{"formula": "Tl(0001) on an AlN(11−20) substrate", "xc": "r²SCAN+rVV10", "remark": "this method failed its lab check", "work of separation [J/m²]": 0.66, "work of adhesion (at most twice the metal's surface energy) [J/m²]": 0.66, "contact angle [degrees]": 66}
{"formula": "film of TiSi(210) (Pnma) on HfC(100) (Fm-3m)", "xc": "r²SCAN+rVV10", "work of separation [J/m²]": 1.95, "shortest distance across [Å]": 1.92, "contact potential [eV]": 0.28}
{"formula": "film of BaS(100) (Fm-3m) on La2SiO5(010) (P21/c)", "xc": "r²SCAN+rVV10", "work of separation [J/m²]": 0.63, "shortest distance across [Å]": 2.63, "interface dipole [eV]": -0.29}
{"formula": "film of HgF2(110) (Fm-3m) on SrTa2O6(100) (Pnma)", "xc": "r²SCAN+rVV10", "work of separation [J/m²]": 1.54, "shortest distance across [Å]": 1.97, "interface dipole [eV]": -0.61}
{"formula": "film of TaN(11-20) (P-6m2) on FeNi3(111) (Pm-3m)", "xc": "r²SCAN+rVV10", "work of separation [J/m²]": 3.85, "shortest distance across [Å]": 1.93, "contact potential [eV]": -0.52}
{"formula": "Pb(001) on an YF3(001) substrate", "xc": "r²SCAN+rVV10", "remark": "this method failed a lab check: a work of adhesion's change between two substrates", "work of separation [J/m²]": 0.37, "work of adhesion (at most twice the metal's surface energy) [J/m²]": 0.37, "contact angle [degrees]": 102}
{"formula": "film of ZnS(10-10) (P63mc) [4H polytype] on KTaO3(100) (Pm-3m)", "xc": "r²SCAN+rVV10", "work of separation [J/m²]": 0.41, "shortest distance across [Å]": 1.89, "interface dipole [eV]": 1.81}
{"formula": "film of TiGa3(101) (I4/mmm) on PbTe(100) (Fm-3m)", "xc": "r²SCAN+rVV10", "remark": "this method failed a lab check: work of separation", "work of separation [J/m²]": 1.08}